DFT results

PBEsol on r2SCAN geometries gives the sulfur recoil atom in MoS₂ (2H stacking, CN = 3 (Mo), 150-atom cell, 0 K, cell parameters from r2SCAN+rVV10, launched in the [-1 0.04 0.96 0.42] direction, 4° off the nearest bond, miss distance 0.2 Å from the Mo atom 2.4 Å in front, one MD trajectory, 24.8 eV PKA) (remark: not checked against measurements) a trajectory's peak potential energy above that of the defect-free crystal of 18.25 eV.
r2SCAN molecular dynamics gives a recoiling O atom in InGaZnO4 (layered, Ga/Zn-ordered structure, axes b < a < c, bonded to 3 In and 1 Zn, 182-atom cell at 0 K, kicked along [0.04 1 0.49], 31° from pointing at a bonded neighbour, on a line that passes 1.1 Å from the O atom 2.6 Å ahead, one trajectory after a recoil of 20.6 eV) (remark: may be off, as a trajectory didn't conserve energy well) a potential energy increase ΔU with respect to the ideal lattice after 315 fs of 11.39 eV and a potential energy increase ΔU with respect to the ideal lattice after 468.3 fs of 10.16 eV.
HSE06 on r2SCAN geometries gives the tellurium recoil atom in Sb₂Te₃ (tetradymite structure, recoiling atom with 3 Sb bonds, 140-atom supercell, 0 K, at the r2SCAN+rVV10 lattice, about 3° off the direction of one bond, heading into that neighbour, 3° from the nearest bond, 53° from the c axis, trajectory line 0.2 Å from the Sb atom 3.0 Å ahead, single trajectory, PKA energy 35.7 eV) (remark: not checked against measurements) a trajectory's peak potential energy above that of the defect-free crystal of 18.57 eV.